Simulation summary

r2SCAN run on In2Ag9Ba (R-3m, #166) finished: ε′(633 nm) = -16, imaginary part of the dielectric function at 633 nm = 10
r2SCAN run on Ga5AgRh4 (P4/mmm, #123) finished: ε′(633 nm) = -5.1, imaginary part of the dielectric function at 633 nm = 17
r2SCAN run on Sn3Ir4Sr2Sb (P-4m2, #115) finished: ε′(633 nm) = -7.1, imaginary part of the dielectric function at 633 nm = 13
r2SCAN run on Cu2Ag3Zn7 (P2/m) finished: ε′(633 nm) = -19, imaginary part of the dielectric function at 633 nm = 21
r2SCAN run on Zr4C2SbSe (P-6m2, #187) finished: ε′(633 nm) = -0.56, imaginary part of the dielectric function at 633 nm = 16
r2SCAN run on MgGeP (R-3m) finished: ε′(633 nm) = 8.6, imaginary part of the dielectric function at 633 nm = 2.7
r2SCAN run on Ga2Ag2Sr (I4/mmm, #139) finished: ε′(633 nm) = -9.8, imaginary part of the dielectric function at 633 nm = 13
r2SCAN run on Al4Ga2Zn (R-3m, #166) finished: ε′(633 nm) = -59, imaginary part of the dielectric function at 633 nm = 27